| crystal | symmetry | system | method | remark | result |
|---|---|---|---|---|---|
| aqueous [YF(OH)(H2O)6]⁺ | - | dodecahedral, singlet | ωB97M-V/SMD//B3LYP-D4 with no outer waters | - | IAO charge on Y 1.39 e; Knizia IAO charge on the ligated F atom -0.66 e; hydroxo ligand charge q(OH) from IAO population analysis -0.61 e; ⟨q_IAO⟩ of the H₂O ligands 0.15 e; max q_IAO(H) 0.430 e |
| alpha-germanium | - | vacancy (Va_Ge), net spin 0 μB at charge 0 and 1 μB at charge -1 | r2SCAN meta-GGA | the spin is unsure; depends on the cell's size; such values missed their lab check | emission linewidth at 0 K for hole capture by the -1 charge state 0.03 eV |
| Ge on Zn's site with added H near the interface of amorphous Al2O3 on amorphous InGaZn4O7 | - | 2.3 Å into the amorphous InGaZn4O7 from interface 1 | TASK | one site in one model; a metastable level in HSE06; the glass itself may hold the carrier; includes a wider rearrangement of the stack; the same calculation in HSE06 missed its lab check | +2/+1 trap level above the valence band edge of amorphous InGaZn4O7 0.63 eV |
| a free-standing (10-10) film of 6 cation layers cut from wurtzite (P63mc) AlN | - | at -2% biaxial strain, bare | PBEsol on r2SCAN+rVV10 geometries | not checked against measurements | γ_surf (mean of both faces, relative to the equally strained crystal) 2.52 J/m²; energy relative to the bulk wurtzite (P63mc) phase without strain 417.4 meV per cation; energy of the equally strained crystal that it was cut from relative to the bulk wurtzite (P63mc) phase without strain 28.8 meV per cation; absolute difference in E_vac between the top and bottom surfaces 0.00 eV |
| In1 P1 | - | Er dopant on an In site, charge state q = 0 | HSE06 (partly with r2SCAN force constants) + T-matrix and Boltzmann transport | the same calculation in r2SCAN missed its lab check | defect density required to reduce the lattice thermal conductivity by 10% at 300 K 1.8e+18 per cm³; defect density required to reduce the lattice thermal conductivity by 50% at 300 K 4.2e+19 per cm³ |
| H-covered 4H-SiC(000-1) with bilayer steps | - | reaction SiH2(g) + H* → SiH3* (insertion in a surface bond) at a surface Si atom at a step's edge, 2.62 nm² cell | transition-state theory on ωB97M-V//r2SCAN+rVV10 | not checked against measurements; a structure isn't fully relaxed | log10 of the gas-surface reaction rate in s⁻¹ per free site at a reactant gas pressure of 1 Torr and 1100 °C 4.7; log10 of the gas-surface reaction rate in s⁻¹ per free site at a reactant gas pressure of 1 Torr and 1350 °C 4.4; log10 of the gas-surface reaction rate in s⁻¹ per free site at a reactant gas pressure of 1 Torr and 1600 °C 4.3 |
| tetragonal P42/nmc ZrO2 with La substituting 6.25% of the cation sites and charge-compensating vacancies on 1.56% of the O sites | - | clamped to the polar phase's (111) plane at +2% biaxial strain, in its own lowest orientation, one quasi-random Zr30La2O63 cell | r2SCAN+rVV10 | the tetragonal cell is distorted, and is tetragonal only on average | effective CN of La 7.5; mean bond distance of La to its bonded neighbours 2.442 angstrom; effective CN of Zr 6.4; mean bond distance of Zr to its bonded neighbours 2.150 angstrom; effective CN of O 3.3; mean bond distance of O to its bonded neighbours 2.160 angstrom |
| a-InZnO (In:Zn = 1:3) | - | Zn atom (bonded to 4 O; 3.23 Å from the defect) at interstitial H (charge -1; as a hydroxyl; nearest metals Zn at 2.3 Å, Zn at 2.4 Å, In at 2.7 Å, Zn at 2.7 Å and Zn at 2.8 Å) | r2SCAN meta-GGA | not checked against measurements; a learned potential made the glass; it may ionize in a larger cell; metals trap two of the electrons, and in HSE06 such forms are almost never as stable as charge +1; without the cell's charged background, about 0.2 eV higher per unit of positive charge; with the core hole its sign may differ | Zn 1s binding energy shift in the initial-state approximation, relative to the Zn mean in the pristine film 0.12 eV; defect-induced initial-state shift in the Zn 1s binding energy of the same atom 0.03 eV |
| amorphous In-Ga-Zn oxide (In:Ga:Zn = 2:2:1) | - | O atom (bonded to 2 In and 1 Ga at 1.84 to 2.23 Å), defect-free, quenched sample 8 | LAK on r2SCAN geometries | such values missed their lab check; a learned potential made the glass | C_Q (e²qQ/h) of ¹⁷O 2.85 MHz |
| cubic trimolybdenum silicide (Mo3Si) | Pm-3n, #223 | free-standing 0.46 nm thick (111) film, 7 atomic layers, both faces Si-terminated | PBEsol on rescaled r2SCAN geometries | not checked against measurements | energy ΔE above the bulk crystal at T = 0 K with diamond-phase Si as the reservoir for atoms in excess of stoichiometry 1.133 eV per atom; 0 K surface excess energy per nominal area with a diamond-cubic silicon reservoir for off-stoichiometric atoms 2.88 J/m² |
| Ga-doped polar orthorhombic ZrO2 (Pca2₁) with Ga on 12.5% of cation sites and charge-compensating vacancies on 3.12% of O sites | - | (001) film at 0% biaxial strain, one quasi-random Zr28Ga4O62 cell | r2SCAN meta-GGA | not checked against measurements; the polar phase is strongly distorted | ε∞ (mean) 4.84 |
| gas-phase dissociative electron attachment e⁻ + Cu(acac)(PH3) → Cu(acac)⁻ + PH3 | - | acac: acetylacetonato | PBE0-D3(BJ)//ωB97X-D3(BJ) | not checked against measurements | thermodynamic threshold energy at 0 K 1.02 eV |
| Zr-doped wurtzite AlN with Zr on 6.25% of cation sites and charge-compensating vacancies on 2.08% of cation sites | - | (0001) film at -1% biaxial strain, one quasi-random Al44Zr3N48 cell, single domain | r2SCAN+rVV10 | not checked against measurements | piezoelectric tensor component e33 2.00 C/m2; piezoelectric tensor component e31 -0.69 C/m2; piezoelectric tensor component e15 -0.36 C/m2; substrate-clamped piezoelectric coefficient (e31,f) -1.36 C/m2 |
| atomic F adsorbed on Si(100)-(2×1), with one F on each dimer atom | - | coverage 0.85 per nm² | r2SCAN+rVV10 | a bond of the surface opens; some Bader basins are ill defined | sum of the net atomic Bader charges over the adsorbate -0.88 e |
| α-PbO2-type TiO2 with 4 In for Ti and 4 Ta for Ti in 8 formula units | - | lowest arrangement found, stress-free, space group P2/c | r2SCAN+rVV10 | not checked against measurements; the α-PbO2-type cell's phonons weren't tested | smallest lattice constant 4.831 angstrom; second-longest lattice constant 5.158 angstrom; largest of the lattice constants a, b and c 5.783 angstrom; volume per formula unit 36.02 Å³; maximum ionic displacement relative to the ideal sites 0.17 angstrom |
| the gas-phase dissociation MeNH2⁺ → CH3 + NH2⁺ | - | parent molecule: methylamine | ωB97M-V//ωB97X-D3(BJ) | not checked against measurements | dissociation energy D_0 5.78 eV |
| non-crystalline Ta2O5 | - | one Ar atom, at one cell's lowest site, centred 2.59 Å from the nearest atom of the undisturbed glass, closest contact Ar to O 2.76 Å, at rest | r2SCAN+rVV10 | a learned potential made the glass | QTAIM charge of Ar 0.00 e; maximum atomic displacement of the glass 0.18 angstrom; deformation energy of the glass 0.11 eV |
| atomic O adsorbed on hydroxylated β-Ga2O3(010), with 5.8 terminal OH and 5.8 bridging OH per nm² | - | coverage 0.73 per nm², reacted: O2H (with OH from the surface, on Ga) | HSE06-D3//r2SCAN+rVV10 | not checked against measurements; other products may be lower | reaction energy for chemisorption from the gas, with reaction at the surface (negative = exothermic) -1.74 eV |
| model native oxide of Cu: Cu2O(100), bridging OH coverage 5.6 per nm² | - | reaction O-H* + Ta(NMe2)5 → O-Ta(NMe2)4* + HNMe2 (Ta(NMe2)5 = pentakis(dimethylamido)tantalum), 1.43 nm² cell | r2SCAN+rVV10 | - | bond distance of the new Ta-O bond in the final state 1.95 angstrom |
| amorphous HfO2 with 6.7 OH per nm² | - | reaction O-H* + Hf(NEtMe)4 → O-Hf(NEtMe)3* + HNEtMe (Hf(NEtMe)4 = tetrakis(ethylmethylamido)hafnium) at a full inhibitor layer of trimethoxy(propyl)silane (bound by Si(nPr)(OMe)3 + H* → SiC5H13O2* + CH4O; 2.5 per nm²), less one molecule per cell,, 1.19 nm² cell | ωB97M-V//r2SCAN+rVV10 | not checked against measurements; crowded by its periodic images; one patch of a glass that a learned potential made | reaction barrier from the adsorbed state 1.26 eV |
| gas-phase dissociative electron attachment e⁻ + AlMe2(dmae) → AlMe(dmae)⁻ + CH3 | - | dmae: 2-dimethylaminoethoxo | B2GP-PLYP-D3(BJ)//ωB97X-D3(BJ) | not checked against measurements | thermodynamic threshold energy at 0 K 3.38 eV |
| two-atom system of uncharged Y and Pd in free space | - | lowest electronic state found | scalar-relativistic r2SCAN | - | energy separation of the two lowest-lying electronic configurations found at an internuclear distance of 1.3 Å 0.13 eV; energy separation of the two lowest-lying electronic configurations found at an internuclear distance of 1.4 Å 0.04 eV; energy separation of the two lowest-lying electronic configurations found at an internuclear distance of 1.5 Å 0.20 eV; energy separation of the two lowest-lying electronic configurations found at an internuclear distance of 1.6 Å 0.36 eV; energy separation of the two lowest-lying electronic configurations found at an internuclear distance of 1.8 Å 0.61 eV; energy separation of the two lowest-lying electronic configurations found at an internuclear distance of 2 Å 0.54 eV |
| gaseous MoCl4(NEtMe)⁺ | - | singlet, cation of: tetrachloro(ethylmethylamido)molybdenum | r2SCAN-D4//ωB97X-D3(BJ) | the ion is at best metastable | singlet–triplet electronic energy gap (ET − ES) 0.55 eV |
| 4H-SiC (P63mc) with N on 0.781% of the C sites (3.8×10²⁰ cm⁻³) | - | periodic array of neutral dopants, site beside 4 Si (hexagonal), at the undoped r2SCAN lattice, site symmetry 3m, no spin-orbit coupling | LAK on r2SCAN geometries | not checked against measurements; another form is close in energy, and other methods may prefer it | band velocity at the Fermi surface normalized to the undoped band's (corrected for the dopant array's band folding) 0.95; band-unfolding weight on the Fermi surface 74 %; relative N weight in the band's Fermi-surface states 1.6 %; host band weight on the substitution site before doping (at the Fermi surface) 0.1 % |
| H2PO4⁻-mediated Si–N bond breaking in the Si(NHSiH3)3-NH2 cluster model of silicon nitride in water | - | 3 further explicit waters, etchant at 1 mol/L, associative path | PBE0-D3(BJ)/SMD//B3LYP-D4 | this method missed its lab check; the change with temperature is unreliable; ωB97M-V's Si-N barriers are far below those from measured etch rates | log₁₀(k_TST/s⁻¹) per bond (80 °C, [etchant] = 1 M) 5.6; log₁₀(k_TST/s⁻¹) per bond (160 °C, [etchant] = 1 M) 5.0 |
| cubic ruthenium monoaluminide (RuAl) | Pm-3m, #221 | Ta on the Ru site (Ta_Ru) | RPBE on r2SCAN geometries | not checked against measurements | heat of solution of tantalum (references: bulk Ta and bulk Ru) 0.59 eV |
| surface reaction Al(CH3)2I_ads → Al(CH3)2_ads + I_ads on single-crystal Mo(111) | - | - | rev-vdW-DF2 | this method puts whole depositions too far uphill | ΔrE for separately adsorbed species -0.49 eV |
| the reactant complex of the gas-phase oxidative addition Ir(MeCp) + HI → IrH(MeCp)I | - | triplet | ωB97X-D3(BJ) | - | d(I–H) for the bond broken by the reaction 1.62 angstrom; MBO(I–H) for the bond broken during the reaction 0.93; r_Ir–I (bond formed during the reaction) 2.54 angstrom; Ir-I MBO (bond formed on reaction) 0.73; r_Ir–H (bond formed during the reaction) 3.40 angstrom; Ir-H MBO (bond formed on reaction) 0.03 |
| methylated amorphous SiO2 with 2.8 × 10¹⁴ Si-CH3/cm² and 1.4 × 10¹⁴ OH/cm² (SiOCH model) | - | inhibitor layer of aniline (bound by aniline → C6H6N* + H*, opening a bond of the surface), 1.45 nm² cell | r2SCAN+rVV10 | this method missed its lab check on layers' densities and losses; one patch of a glass that a learned potential made; sensitive to the site; the slab may have a lower form; this layer may not form | ΔE per molecule added, θ = 0 → 0.7 nm⁻² -0.95 eV; ΔE per molecule added, θ = 0.7 → 1.4 nm⁻² -0.64 eV; ΔE per molecule added, θ = 1.4 → 2.1 nm⁻² -0.42 eV; ΔE per molecule added, θ = 2.1 → 2.8 nm⁻² -0.14 eV; ΔE per molecule added, θ = 2.8 → 3.4 nm⁻² -0.33 eV; ΔE per molecule added, θ = 3.4 → 4.1 nm⁻² -0.22 eV |
| two-atom system of uncharged Ag and I in free space | - | lowest electronic state found, relative to the separate atoms | scalar-relativistic ωB97M-V | not checked against measurements | energy relative to the separated atoms at R = 0.8 Å 700.6 eV; energy relative to the separated atoms at R = 0.9 Å 447.7 eV; energy relative to the separated atoms at R = 1 Å 284.1 eV; energy relative to the separated atoms at R = 1.1 Å 179.6 eV; energy relative to the separated atoms at R = 1.2 Å 113.9 eV; energy relative to the separated atoms at R = 1.3 Å 72.68 eV |
| [Co(C3H4N2)(OH)(H2O)4]⁺ dissolved in water | - | octahedral, quartet, ligand bound by 1 ring N, protonated at ring N; ligand, in any protonation state: imidazole | B3LYP-D4/C-PCM with 12 explicit outer waters | - | Co–N(ligand ring) bond length (mean) 2.100 angstrom; average cobalt–hydroxide bond distance 2.014 angstrom; average Co–Ow bond distance 2.218 angstrom; number of solute–H···OH₂ hydrogen bonds to the outer waters 10; number of hydrogen bonds donated to the solute by outer-shell water molecules 4 |
| two-atom system of uncharged Mg and S in free space | - | lowest electronic state found, classical scattering by the repulsive part of the potential, by centre-of-mass energy | scalar-relativistic r2SCAN | not checked against measurements | transport cross-section σtr at E = 100 eV 2.67 Å²; transport cross-section σtr at E = 300 eV 1.43 Å²; transport cross-section σtr at E = 1000 eV 0.663 Å²; transport cross-section σtr at E = 3000 eV 0.263 Å² |